First-principles data

Q: What does r²SCAN ΔSCF on r²SCAN+rVV10 geometries give for an N atom (bonded to 2 C and Ta; N-C 1.44 to 1.46 Å, N-Ta 2.05 Å) of intact adsorbed Ta(NMe2)5 on clean (100)-oriented TiN surface (adsorbate coverage of 0.86 per nm²) (remark: its lab check passed, but had no case like this)?
A: The initial-state term of ΔEB(N 1s) relative to the substrate line is 0.55 eV.